Calculated properties

r2SCAN+rVV10 gives monoclinic Rb3Nb2S11 (space group P2_1/c, No. 14) an effective mass of electrons of 6.60 m₀.
r2SCAN+rVV10 predicts that monoclinic HfSe3 (space group P2_1/m, No. 11) has an effective mass of electrons of 0.39 m₀.
r2SCAN+rVV10 predicts that Al2SnTe (space group I-42d) has an effective mass of electrons of 0.42 m₀.
r²SCAN predicts that monoclinic Bi6ZrO8(PO4)2 (space group C2, No. 5) has an effective mass of electrons of 0.57 m₀.
r2SCAN+rVV10 predicts that monoclinic Ag2InGaTe2Se2 (space group C2, No. 5) has an effective mass of electrons of 0.09 m₀.
r2SCAN+rVV10 predicts that orthorhombic CsSrAs (space group Pnma, No. 62) has an effective mass of electrons of 0.53 m₀.
r²SCAN predicts that monoclinic SmEr3S6 (space group P2_1/m, No. 11) has an effective mass of electrons of 0.71 m₀.
r2SCAN+rVV10 gives Rb2PmHoS4 (space group P2/m) an effective mass of electrons of 0.57 m₀.
r2SCAN+rVV10 predicts that orthorhombic In4SnSe7 (space group Pmn2_1, No. 31) has an effective mass of electrons of 0.81 m₀.
r²SCAN gives monoclinic Ra4AcIr3O12 (space group C2/m, No. 12) an effective mass of electrons of 2.70 m₀.
r²SCAN gives CaMg7Si8O24 (space group P1) an effective mass of electrons of 0.45 m₀.
r²SCAN predicts that RbLa2C6O6N6Cl (space group P63/m) has an effective mass of electrons of 37.00 m₀.
r²SCAN gives cubic Cs4SrNp3O12 (space group Im-3m, No. 229) an effective mass of electrons of 3.60 m₀.
r2SCAN+rVV10 gives monoclinic Pb2ThF8 (space group C2/m, No. 12) an effective mass of electrons of 0.96 m₀.
r2SCAN+U+rVV10 predicts that monoclinic FeTe3O7Cl (space group P2_1/c, No. 14) has an effective mass of electrons of 46.00 m₀.
r2SCAN+rVV10 gives tetragonal CsAuSe2 (space group P4/mbm, No. 127) an effective mass of electrons of 0.60 m₀.
r2SCAN+rVV10 predicts that C16H10N2OS (space group P-1) has an effective mass of electrons of 23.00 m₀.
r2SCAN+rVV10 predicts that triclinic C28H40O2 (space group P-1, No. 2) has an effective mass of electrons of 13.00 m₀.
r²SCAN predicts that orthorhombic FrSbTeO6 (space group Imma, No. 74) has an effective mass of electrons of 0.28 m₀.
r2SCAN+rVV10 gives AgScTe2 (space group P-421m) an effective mass of electrons of 1.00 m₀.
r²SCAN predicts that monoclinic Sr2HgNpO6 (space group C2/m, No. 12) has an effective mass of electrons of 1.80 m₀.
r2SCAN+rVV10 gives PbSnBr4 (space group P2/m) an effective mass of electrons of 0.43 m₀.
r²SCAN gives BaScReO6 (space group P312) an effective mass of electrons of 2.10 m₀.
r2SCAN+rVV10 gives stibioclaudetite (SbAsO3) (space group P2_1/c, No. 14) an effective mass of electrons of 1.00 m₀.
r²SCAN gives monoclinic Fr3(HSeO4)(SeO4) (space group Cm, No. 8) an effective mass of electrons of 0.49 m₀.
r2SCAN+rVV10 gives rhombohedral K4Tb3TmSe8 (space group R-3m, No. 166) an effective mass of electrons of 0.57 m₀.
r2SCAN+U gives Na2Fe3F8 (space group C2/m) an effective mass of electrons of 0.57 m₀.
r²SCAN predicts that triclinic CuSn(BO3)2 (space group P-1, No. 2) has an effective mass of electrons of 20.00 m₀.
r2SCAN+U predicts that trigonal AcFeIrO6 (space group P312, No. 149) has an effective mass of electrons of 1.10 m₀.
r²SCAN predicts that Bi2O(PO4) (space group C2/c) has an effective mass of electrons of 1.20 m₀.
HSE06 with spin–orbit coupling predicts that enargite-type Cu3SbS4 has an effective mass of electrons of 0.14 m₀.
r²SCAN predicts that monoclinic RbMgSn (space group C2/m, No. 12) has an effective mass of electrons of 0.57 m₀.